First-principles data

formula & case & method & remark & E − E$_{polar}$ [meV per 4-atom cell] \\
\hline
an SnS-type monolayer of Si2SSe (Si and S above, Si and Se below) & in a form with no polar shift, on the polar form's lattice & DFT (r2SCAN) & not checked against measurements; the gap closes away from the polar form, so it's sensitive to the k-mesh; the gap closes, so it's sensitive to the k-mesh & 1421.60 \\